Calculated properties

GdCuCr4S8(100) surface (F-43m)
functional: DFT-r2SCAN
specific surface energy: 0.51 J/m2

pyrolusite (MnO2), (310) slab
functional: r2SCAN+U
remark: may be polar
specific surface energy: 1.56 J/m2

Sn3Sb4(100) surface (P-43m)
functional: r2SCAN+rVV10
specific surface energy: 0.47 J/m2

Co4Ni(010) surface (P21/m)
functional: DFT-r2SCAN
specific surface energy: 2.28 J/m2

MgMn2Zn (P3m1), (10-10) surface
functional: DFT-r2SCAN
specific surface energy: 1.20 J/m2

LiYZn2S4(0001) surface (P-3m1)
functional: r2SCAN+rVV10
remark: may be polar
specific surface energy: 1.30 J/m2

WMn5Al2 (P4/mmm), (001) surface
functional: DFT-r2SCAN
specific surface energy: 1.71 J/m2

Co2Rh(210) surface (Pnma)
functional: DFT-PBEsol
specific surface energy: 2.56 J/m2

zircon-type ScAsO4(100) surface (I41/amd)
functional: DFT-r2SCAN
specific surface energy: 0.69 J/m2

Hf6MnBi2 (P-62m), (21-30) surface
functional: DFT-r2SCAN
specific surface energy: 1.37 J/m2

Cr5Si3 (I4/mcm), (211) surface
functional: DFT-r2SCAN
specific surface energy: 1.92 J/m2

LuCo4Ge2(211) surface (P42/mnm)
functional: DFT-r2SCAN
specific surface energy: 1.62 J/m2

RuO2(111) surface (Pbcn)
functional: DFT-r2SCAN
specific surface energy: 1.45 J/m2

VCrMn4Co6B6(201) surface (Pmm2)
functional: DFT-r2SCAN
specific surface energy: 2.94 J/m2

MnCu(001) surface (P4/mmm)
functional: DFT-r2SCAN
specific surface energy: 2.08 J/m2

Co2CuGa4(111) surface (P4/mmm)
functional: DFT-r2SCAN
specific surface energy: 1.34 J/m2

PaMn2GaGe(103) surface (I4mm)
functional: DFT-r2SCAN
specific surface energy: 1.39 J/m2

Sc2NiCu(10-1) surface (P21/m), treated as non-magnetic
functional: DFT-r2SCAN
specific surface energy: 1.49 J/m2

Cr2Ru3Al (P-3m1), (11-20) surface
functional: DFT-PBEsol
specific surface energy: 2.71 J/m2

Mn2Fe2Co (R3m), (10-14) surface
functional: DFT-r2SCAN
specific surface energy: 2.12 J/m2

Be13Si3B6C2(118) surface (P-4m2)
functional: DFT-r2SCAN
specific surface energy: 1.80 J/m2

RuRe2O6(001) surface (Pbcn)
functional: DFT-r2SCAN
specific surface energy: 1.76 J/m2

Mn4Cu2Au2N(101) surface (I4/mmm)
functional: DFT-r2SCAN
specific surface energy: 1.41 J/m2

kesterite Cu2ZnGeS4(112) surface
functional: DFT-r2SCAN
remark: may be polar
specific surface energy: 0.61 J/m2